First-principles data

Within PET-OMat-S (machine-learned potential), W8Mo [I4/mmm] (remark: without LO-TO splitting) is found to have a highest phonon wavenumber at q = 0 (without LO–TO splitting) of 235 1/cm.